DFT results

DFT (LDA) predicts that a (010)-oriented monoclinic Sc3Hf2NbN6 surface (space group C2/m) (slab thickness = 14.1 Å) (remark: doubtful: it includes the strain energy of another functional's geometry) has a surface energy of 3.4 J/m2. r2SCAN+rVV10 predicts that a (010)-oriented orthorhombic NiAu5Cu6 surface (space group Cmmm) (slab thickness = 5.8 Å) (remark: doubtful: it includes the strain energy of another functional's geometry) has a surface energy of 1.6 J/m2. DFT-PBEsol predicts that a (001)-oriented orthorhombic Ni3P surface (space group Cmcm) (slab thickness = 16.4 Å) has a surface energy of 2.3 J/m2. HISS gives a (0001)-oriented trigonal Co3Si2 surface (space group P-3m1) (slab thickness = 9.3 Å) (remark: doubtful: it includes the strain energy of another functional's geometry) a surface energy of 2.3 J/m2. DFT (LDA) predicts that a (100)-oriented orthorhombic Sr2Pd2Ga surface (space group Immm) (slab thickness = 4.3 Å) has a surface energy of 1.0 J/m2. DFT-r2SCAN gives a (010)-oriented monoclinic In2Ga2P3As surface (space group Cm) (slab thickness = 6.0 Å) a surface energy of 0.7 J/m2. DFT-PBEsol gives the (001) surface of KInGe2O6 (space group C2/c) (5.4 Å film) a surface energy of 0.9 J/m2. DFT-PBEsol gives a (100)-oriented monoclinic PtPd2Ag6 surface (space group C2/m) (slab thickness = 4.2 Å) a surface energy of 1.5 J/m2. MACE-MPA-0 (machine-learned potential) gives a (11-20)-oriented rhombohedral Ti2Fe3Sb2 surface (space group R3m) (slab thickness = 4.2 Å) a surface energy of 1.4 J/m2. DFT-HSE06 gives a (10-10)-oriented hexagonal La2Cu6P3 surface (space group P-62m) (slab thickness = 18.5 Å) (remark: doubtful: it includes the strain energy of another functional's geometry) a surface energy of 0.9 J/m2. DFT (LDA) gives a (010)-oriented monoclinic Li2PbO3 surface (space group C2/c) (slab thickness = 13.9 Å) (remark: doubtful: it includes the strain energy of another functional's geometry) a surface energy of 1.9 J/m2. DFT-r2SCAN predicts that a (100)-oriented tetragonal Sr2CoTcO6 surface (space group I4/m) (slab thickness = 5.5 Å) (remark: not the ground state) has a surface energy of 0.9 J/m2. DFT-PBEsol predicts that a (110)-oriented monoclinic Y4CuIn surface (space group P21/m) (slab thickness = 8.3 Å) (remark: doubtful: the cells may differ in a second way, such as a distortion that only some of them made, so their differences needn't come from the stated change) has a surface energy of 1.1 J/m2. PET-OMat-S (machine-learned potential) predicts that a (110)-oriented cubic MgCuP surface (space group F-43m) (slab thickness = 6.1 Å) has a surface energy of 0.8 J/m2. r2SCAN+D3(BJ)-ATM gives a (010)-oriented monoclinic FrSeO2F surface (space group P21/m) (slab thickness = 9.9 Å) a surface energy of 0.3 J/m2. DFT (LDA) gives the (10-10) surface of Pt3Cu2 (space group P-3m1) (9.4 Å film) (remark: doubtful: it includes the strain energy of another functional's geometry) a surface energy of 2.4 J/m2. DFT-r2SCAN gives a (10-10)-oriented hexagonal Ca2Au3Zn6 surface (space group P-62m) (slab thickness = 13.2 Å) a surface energy of 1.0 J/m2. PET-OMat-S (machine-learned potential) predicts that a (11-20)-oriented rhombohedral La2PAs surface (space group R-3m) (slab thickness = 6.4 Å) has a surface energy of 1.2 J/m2. HSEsol gives a (010)-oriented monoclinic Ga4N3As surface (space group Cm) (slab thickness = 6.7 Å) (remark: doubtful: it includes the strain energy of another functional's geometry) a surface energy of 0.7 J/m2. DFT-r2SCAN predicts that a (001)-oriented monoclinic Ni2PtF8 surface (space group C2/m) (slab thickness = 8.3 Å) (remark: not the ground state) has a surface energy of 0.2 J/m2. DFT-HSE06 predicts that the (100) surface of Pd2Au8Ag (space group C2/m) (14.0 Å film) (remark: doubtful: it includes the strain energy of another functional's geometry) has a surface energy of 1.3 J/m2. DFT-PBEsol predicts that a (010)-oriented monoclinic FePdSb4 surface (space group P21/c) (slab thickness = 6.4 Å) (remark: doubtful: the cells may differ in a second way, such as a distortion that only some of them made, so their differences needn't come from the stated change) has a surface energy of 0.8 J/m2. HSE03 gives a (001)-oriented orthorhombic Ti2TaSi6 surface (space group C222) (slab thickness = 19.6 Å) (remark: doubtful: it includes the strain energy of another functional's geometry) a surface energy of 2.2 J/m2. PET-OMAD-S (machine-learned potential) gives a (100)-oriented tetragonal GaAl4As5 surface (space group I-4m2) (slab thickness = 6.0 Å) a surface energy of 0.8 J/m2. r2SCAN+rVV10+SOC gives a (0001)-oriented trigonal Ti6Bi2N surface (space group P-3m1) (slab thickness = 19.2 Å) a surface energy of 1.7 J/m2. DFT-r2SCAN gives a (11-20)-oriented trigonal BaGaGeH surface (space group P3m1) (slab thickness = 4.3 Å) a surface energy of 0.7 J/m2. DFT (LDA) gives the (010) surface of Pb4Cd2S3Se3 (space group C2/m) (18.5 Å film) (remark: doubtful: it includes the strain energy of another functional's geometry) a surface energy of 0.5 J/m2. DFT-HSE06 gives the (100) surface of CaCo2P2 (space group P4/nmm) (7.7 Å film) (remark: doubtful: it includes the strain energy of another functional's geometry) a surface energy of 1.2 J/m2. DFT-r2SCAN gives a (100)-oriented monoclinic InGa3Al2N6 surface (space group C2) (slab thickness = 9.6 Å) a surface energy of 2.1 J/m2. DFT-PBEsol gives a (010)-oriented monoclinic Y2Fe2CSn2 surface (space group C2/m) (slab thickness = 4.1 Å) a surface energy of 1.6 J/m2. PET-OMat-S (machine-learned potential) predicts that the (110) surface of Mg4RhNi (space group P4/mmm) (4.4 Å film) has a surface energy of 1.1 J/m2. EAM (force field) predicts that the (11-20) surface of PtAuAg2 (space group P-6m2) (5.6 Å film) has a surface energy of 1.4 J/m2.